DFT results

Crystal & Symmetry & Case & Method & Remark & Result \\
\hline
YTiP & P4/nmm & - & r2SCAN+rVV10 & - & shear elastic modulus 72 GPa; Young modulus 177 GPa \\
CaV4O10 & P-1 & neutral V vacancy & r2SCAN+U & - & M$_{tot}$(with vacancy) − M$_{tot}$(pristine) -5 Bohr magnetons \\
(101) GdSb$_2$ surface & Cmce & - & r2SCAN+rVV10 & - & surface energy γ 0.82 J m⁻² \\
Ni2VGa & Fm-3m & - & DFT-r2SCAN & - & net spin moment 0.00 μB/atom \\
Hf4TlN2 & Cmcm & (023) surface & DFT-r2SCAN & perhaps lowered by a distortion & surface energy γ 1.60 J m⁻² \\
LiCaN & Pnma & - & DFT-HSE06 & - & computed energy band gap 2.44 eV \\
KY$_2$AgS$_4$ & Cmcm & - & r2SCAN+rVV10 & no self-trapped carrier was found & E$_{ST}$ (hole) 0.00 eV \\
(101) HfMoSi surface & Pnma & - & RPBE & on (101), nearest to Mo & RPBE activation energy for N$_2$ dissociation from the gas phase 0.08 eV \\
half-Heusler ZrPtSn & - & - & DFT-HSE06 & - & computed energy band gap 1.30 eV \\
hafnium monochloride (HfCl) & Fm$\bar{3}$m & - & DFT-r2SCAN & - & ρ 10.06 g/cm^3; atomisation energy per atom 3.69 eV atom⁻¹; N(E$_F$) 0.754 per eV per atom \\
BaCa2(AsO4)2 & C2/c & - & DFT-HSE06 & - & computed minimum direct energy gap 5.88 eV \\
Sr$_4$Ti$_3$O$_{10}$ & I4/mmm & Na$_{\mathrm{i}}$ center & DFT-r2SCAN & may include the filling of a band & binding energy of a single interstitial Na atom -1.88 eV; intercalation voltage for one added Na atom -1.88 V \\
Mg$_2$RhZn$_3$ & R$\bar{3}$m & - & DFT-r2SCAN & - & atomic volume 15.6 A^3/atom \\
MgFeIr & Imma & - & DFT-r2SCAN & - & shear elastic modulus 68 GPa; Young modulus 176 GPa \\
K$_2$Ag$_4$S$_3$ & C2/m & - & r2SCAN+rVV10 & - & bulk modulus K 42 GPa \\
LaPd$_2$Pt$_3$Si$_3$ & Cmcm & treated as non-magnetic & DFT-r2SCAN & - & ρ 10.93 g/cm^3; atomisation energy per atom 5.71 eV atom⁻¹; N(E$_F$) 0.264 per eV per atom \\
(11$\bar{2}$6) Na$_2$Pb$_3$Br$_8$ surface & R$\bar{3}$m & - & r2SCAN+rVV10 & - & surface energy γ 0.26 J m⁻² \\
(011) Nd$_3$Ag$_4$Sn$_4$ surface & Immm & - & DFT-r2SCAN & - & surface energy γ 1.00 J m⁻² \\
(201) Ag$_7$Al surface & P4/mmm & slab: large & DFT-r2SCAN & - & r2SCAN-calculated adsorption energy E$_{ads}$ for H$_2$O -0.35 eV; r2SCAN-calculated adsorption energy E$_{ads}$ for NH$_3$ -0.68 eV; r²SCAN relative adsorption energy ΔΔE_ads(H$_2$O − NH$_3$) 0.33 eV \\
tau-boride Ti$_3$Ni$_{20}$B$_6$ & - & - & DFT-r2SCAN & - & atomic volume 9.8 A^3/atom \\
GdCu$_9$In$_2$ & P4/mbm & H$_{\mathrm{i}}$ center & DFT-r2SCAN & - & binding energy of a single interstitial H atom 0.11 eV; volume occupied by a single inserted H atom 1.7 Å3; change in total magnetization of the cell upon insertion of one H atom 0.06 Bohr magnetons \\
Hf$_{16}$Ti$_{16}$BC$_{31}$ & P4/mmm & treated as non-magnetic & DFT-r2SCAN & - & formation energy per atom -0.94 eV atom⁻¹ \\
Cu$_2$SnSeS$_2$ & Imm2 & - & r2SCAN+rVV10 & - & particle elongation (Gibbs–Wulff construction) 1.12; flatness of the minimum-surface-energy crystal shape 1.09; area fraction of the dominant facet family in the Wulff shape 43 %; weighted surface energy of the Wulff shape 0.505 J m⁻²; energy of formation for a particle 5 nanometres in size -0.312 eV atom⁻¹; equilibrium morphology sphericity 0.91 \\
CuCd2GaTe4 & I-42m & neutral Cu vacancy, Cu-rich & DFT-r2SCAN & - & ΔE$_f$ 0.41 eV \\